Computed values

α-PbO2-type TiO2 with 2 In for Ti and 1 O vacancy in 16 formula units, lowest arrangement found, stress-free, space group P1 by r2SCAN+rVV10 (remark: not checked against measurements; the α-PbO2-type cell's phonons weren't tested) → smallest lattice constant 4.591 Å, intermediate unit-cell dimension 4.967 Å, length of the longest cell axis 5.544 Å, V/f.u. 31.60 Å³, max. displacement from ideal site 0.37 Å